{"formula": "cadmium magnesium telluride (CdMgTe2)", "sg": "P3m1", "xc": "GW (G0W0@PBEsol)", "calculated smallest direct gap [eV]": 2.185}
{"formula": "Al2NP", "sg": "R3m", "case": "+3.38% shear strain between [0001] and [1-100]", "xc": "PBEsol0", "calculated smallest direct gap [eV]": 0.820}
{"formula": "vacancy-ordered double perovskite ZrCs2I6", "case": "+1.6% biaxial strain in the (001) plane", "xc": "DFT-LDA", "calculated smallest direct gap [eV]": 1.478}
{"formula": "MgNa2C2O6", "sg": "R-3", "xc": "PW91", "calculated smallest direct gap [eV]": 4.623}